Simulation summary

## GeIn3SbS7 (P3m1)
rVV10 results
hole effective mass (harmonic mean over directions): 0.761 m_0

## Li2NiZrO4 (C2/m), -1.6% uniaxial strain along [010]
PBE results
hole effective mass (harmonic mean over directions): 1.431 m_0
maximum spin magnetic moment on a single atom: 1.514 μ_B
E_strain: 2.229 meV/atom
uniaxial tensile stress (negative in compression): -4.195 GPa

## CaV2O6 (C2/m)
PBEsol+U results
remark: doubtful
hole effective mass (harmonic mean over directions): 6.158 m_0

## Ba2HgB2O6 (R-3m)
PBE results
remark: doubtful
hole effective mass (harmonic mean over directions): 1.451 m_0

## paratellurite (TeO2)
PBE results
hole effective mass (harmonic mean over directions): 1.917 m_0

## 4H-ZnS, ε_biax = -0.8% in the (10-10) plane
LDA results
hole effective mass (harmonic mean over directions): 0.402 m_0
E_strain: 1.091 meV/atom
mean in-plane stress σ∥ (positive = tensile): -1.167 GPa
observed: unstrained ZnS (phase not stated): hole mass = 0.58 m_e

## ZrTiO4 (P-4m2)
PBE results
remark: doubtful
hole effective mass (harmonic mean over directions): 1.159 m_0

## SrBiSbO6 (P312), under 20 GPa pressure
PBE+D3 results
remark: doubtful
hole effective mass (harmonic mean over directions): 2.487 m_0

## Y2ZnO4 (R3m), -4.5% biaxial strain in the (11-20) plane, other dimensions held
revPBE results
remark: doubtful
hole effective mass (harmonic mean over directions): 2.026 m_0

## Sn2GeSiO8 (Cmm2)
AM05 results
hole effective mass (harmonic mean over directions): 1.565 m_0

## Sn5SSe9 (P3m1)
LDA results
remark: doubtful: the gap is so narrow that the bands may be inverted
hole effective mass (harmonic mean over directions): 0.474 m_0

## W3MoO12 (P4), ε_biax = -2.4% in the (100) plane
AM05 results
remark: doubtful
hole effective mass (harmonic mean over directions): 1.716 m_0

## InGaN2 (Cm), +1.6% uniaxial strain along [100], other dimensions held
PBE results
remark: doubtful: the gap is so narrow that the bands may be inverted
hole effective mass (harmonic mean over directions): 0.113 m_0

## Rb2WO4 (Fd-3m)
PBEsol results
hole effective mass (harmonic mean over directions): 3.247 m_0

## InGa3Se3S (P3m1), -1% biaxial strain in the (0001) plane
rev-vdW-DF2 results
hole effective mass (harmonic mean over directions): 0.224 m_0
E_strain: 1.766 meV/atom
mean in-plane stress σ∥ (positive = tensile): -1.049 GPa

## Sb2Se2Te, 2D form
r2SCAN results
hole effective mass (harmonic mean over directions): 0.458 m_0

## 3C-GeC, ε_biax = +2% in the (001) plane
LDA results
hole effective mass (harmonic mean over directions): 0.341 m_0
E_strain: 10.64 meV/atom
mean in-plane stress σ∥ (positive = tensile): 7.003 GPa

## CdAlGaS4 (I-4), -2% biaxial strain in the (110) plane
rev-vdW-DF2 results
hole effective mass (harmonic mean over directions): 0.479 m_0
E_strain: 4.290 meV/atom
mean in-plane stress σ∥ (positive = tensile): -1.673 GPa

## ZnSiO3 (R32)
r2SCAN results
remark: doubtful
hole effective mass (harmonic mean over directions): 1.298 m_0

## WMoTe4 (P-3m1)
rev-vdW-DF2 results
remark: doubtful
hole effective mass (harmonic mean over directions): 0.568 m_0

## c-BP
PBEsol results
hole effective mass (harmonic mean over directions): 0.276 m_0

## LaYO3 (P-3m1)
PBEsol results
hole effective mass (harmonic mean over directions): 8.001 m_0

## SnZnO2 (P4mm)
LDA results
hole effective mass (harmonic mean over directions): 1.063 m_0

## ZrGeO4 (P4/nbm)
PBE results
remark: doubtful
hole effective mass (harmonic mean over directions): 1.959 m_0

## Al3PAs2 (P3m1)
r2SCAN results
hole effective mass (harmonic mean over directions): 0.299 m_0

## Ga3Sc2Sb5 (Imm2), cell parameters taken from Ga3Al2Sb5
vdW-DF-C09 results
hole effective mass (harmonic mean over directions): 0.484 m_0

## CdPbO2, 2D form
PBEsol results
hole effective mass (harmonic mean over directions): 0.574 m_0

## PbTe2O5 (P2_1/c)
PBE+rVV10L results
hole effective mass (harmonic mean over directions): 2.271 m_0

## rhombohedral BaTiO3, under uniaxial strain of +0.8% in the [0001] direction
PBEsol results
remark: doubtful
hole effective mass (harmonic mean over directions): 1.163 m_0

## ZrSiC2 (P6_3mc)
PBEsol results
hole effective mass (harmonic mean over directions): 0.202 m_0

## ScTaO4 (I-4m2)
PBEsol results
hole effective mass (harmonic mean over directions): 1.754 m_0

## TiSiO4 (F-43m)
PBEsol+U results
remark: doubtful
hole effective mass (harmonic mean over directions): 1.657 m_0